Calculated properties

We ran r²SCAN+D3(BJ)-ATM on a (11-20) slab of BeS2Se2Zn3 in R3m (thickness t = 3.8 Å) and found that its electron affinity χ is 2.9 eV. We ran PBEsol on a (001) slab of SnSr2 in Pnma (thickness t = 20.0 Å) and found that its electron affinity χ is 2.4 eV. We ran WC on the (100) surface of Ga3AlP3As in Pmm2 (9.7 Å film) and found that its electron affinity χ is 4.4 eV. We ran rVV10 on the (101) surface of PbSnSe2 in P4/nmm (8.0 Å film) and found that its electron affinity χ is 3.7 eV. When a (010) slab of Ba2S3SeTi in Immm (thickness t = 12.2 Å) is calculated with HSE06, the electron affinity χ is 4.1 eV. We ran MS-PBEl on a (010) slab of Al2As2InN in Cm (thickness t = 3.7 Å) and found that its electron affinity χ is 3.7 eV. When a (010) slab of AsCa2NZn in P2_1/m (thickness t = 5.7 Å) is calculated with r2SCAN, the electron affinity χ is 2.7 eV. We ran r2SCAN on the (110) surface of chalcopyrite CuBSe2 in I-42d (3.7 Å film) and found that its electron affinity χ is 3.7 eV.